We ran DFT-r2SCAN on Cu at the Σ17 (530)[001] STGB in bcc Mo (area per solute atom of 0.87 nm²) (remark: this method missed its lab check) and found that its E_seg,min (from a bulk Mo substitutional site, negative if bound) is -0.93 eV.